First-principles data

With r2SCAN meta-GGA, we obtain for AlCo₂Th₂ (space group C2/c) a compression modulus of 106 GPa.
Calculations on ZnWTeO6 (space group I222) with r2SCAN meta-GGA yield a compression modulus of 36 GPa.
With r2SCAN meta-GGA, we obtain for OsSrB (space group P4/nmm) a compression modulus of 44 GPa.
With r2SCAN meta-GGA, we obtain for Al₂Cu₃Gd (space group Cmmm) a compression modulus of 112 GPa.